Computed values

optB88-vdW//r2SCAN+rVV10 gives the reaction Si(OH)(OtBu)3 → Si(OH)(OtBu)2* + OtBu* (Si(OH)(OtBu)3 = tris(tert-butoxy)(hydroxy)silane) at a full inhibitor layer of (dimethylamino)trimethylsilane (bound by SiMe3(NMe2) → SiC5H14N* + ½ H2; 2.0 per nm²), less one molecule per cell, on clean (110) facet of W (1.48 nm² cell) (remark: not checked against measurements; an unconfirmed saddle) an apparent barrier (transition state vs. separated reactants) of 0.83 eV, a surface reaction barrier starting from the adsorbed state of 2.50 eV and a ΔETS, inhibited minus uninhibited surface, each at its best site of 2.38 eV.

ωB97M-V//r2SCAN+rVV10 gives the reaction O-[C6H12BO2]* + Hf(NMe2)4 → O-Hf(NMe2)3* + [C6H12BO2]NMe2 (Hf(NMe2)4 = tetrakis(dimethylamido)hafnium) at a full inhibitor layer of pinacolborane (bound by HBpin + H* → BC6H12O2* + H2; 3.3 per nm²), less one molecule per cell, on OH-terminated amorphous HfO2 (6.7 OH nm⁻²) (1.19 nm² cell) (remark: not checked against measurements; from a constrained structure, not a true saddle; one patch of a glass that a learned potential made; the true top may be higher) an apparent barrier (transition state vs. separated reactants) of 0.00 eV and a surface reaction barrier starting from the adsorbed state of 1.08 eV.

rev-vdW-DF2//r2SCAN+rVV10 gives the reaction [C4H9S]* + Ru(tmm)(CO)3 → [C4H9S]Ru(tmm)(CO)2* + CO (Ru(tmm)(CO)3 = tricarbonyl(trimethylenemethane)ruthenium) at a full inhibitor layer of butanethiol (bound by BuSH → C4H9S* + ½ H2; 5.0 per nm²), less one molecule per cell, on O-precovered Mo(110) (θ = 0.5 ML, threefold hollows, 2×1 structure) (1.82 nm² cell) (remark: not checked against measurements; a higher saddle may lie on the way; an unconfirmed saddle; the reference layer relaxed to a lower form) an apparent barrier (transition state vs. separated reactants) of 1.94 eV and a surface reaction barrier starting from the adsorbed state of 2.33 eV.

HSE06-D3(BJ)//r2SCAN+rVV10 predicts that the reaction O-[C3H9Si]* + NiCp2 → O-Ni(C5H5)* + [C3H9Si]C5H5 (NiCp2 = bis(cyclopentadienyl)nickel) at a full inhibitor layer of (dimethylamino)trimethylsilane (bound by SiMe3(NMe2) + H* → SiC3H9* + C2H7N; 2.8 per nm²) on OH-terminated amorphous SiO2 (4.1 OH nm⁻²) (1.45 nm² cell) (remark: not checked against measurements; one patch of a glass that a learned potential made; the slab has a lower form) has an apparent barrier (transition state vs. separated reactants) of 2.84 eV, a surface reaction barrier starting from the adsorbed state of 3.42 eV and a ΔE_rxn (separated reactants → separated products) of 1.76 eV.

rev-vdW-DF2//r2SCAN+rVV10 gives the reaction [C4H9S]* + Ru(EtCp)(NC4H4) → EtCp* + [C4H9S]Ru(NC4H4) (Ru(EtCp)(NC4H4) = (ethylcyclopentadienyl)(pyrrolyl)ruthenium) at a full inhibitor layer of butanethiol (bound by BuSH → C4H9S* + ½ H2; 5.6 per nm²), less one molecule per cell, on bare TiN(100) surface (1.78 nm² cell) (remark: not checked against measurements; from a constrained structure, not a true saddle; its electronic state is in doubt; the reference layer relaxed to a lower form) an apparent barrier (transition state vs. separated reactants) of 4.23 eV and a surface reaction barrier starting from the adsorbed state of 4.71 eV.

optB88-vdW//r2SCAN+rVV10 predicts that the reaction HfCp(OMe)3 → Hf(OMe)3* + C5H5* (HfCp(OMe)3 = (cyclopentadienyl)trimethoxohafnium) at a full inhibitor layer of aniline (bound by aniline → C6H6N* + ½ H2; 5.4 per nm²), less one molecule per cell, on clean (111) facet of Cu (1.48 nm² cell) (remark: not checked against measurements; from a constrained structure, not a true saddle; the top may be a constrained point on the way into the layer) has an apparent barrier (transition state vs. separated reactants) of 1.27 eV and a ΔETS, inhibited minus uninhibited surface, each at its best site of 1.49 eV.

r2SCAN+rVV10 gives the reaction Ru(tmm)(CO)3 → C7H5O3Ru* + H* (by C-H scission; Ru(tmm)(CO)3 = tricarbonyl(trimethylenemethane)ruthenium) at a full inhibitor layer of diethyl sulfide (bound by Et2S → C2H5S* + C2H5*; 2.5 per nm²) on clean (0001) facet of Ru (1.57 nm² cell) (remark: not checked against measurements; from a constrained structure, not a true saddle; the inhibitors move aside, over an unknown barrier; the top may be a constrained point on the way into the layer) an apparent barrier (transition state vs. separated reactants) of 0.40 eV and a ΔETS, inhibited minus uninhibited surface, each at its best site of 4.03 eV.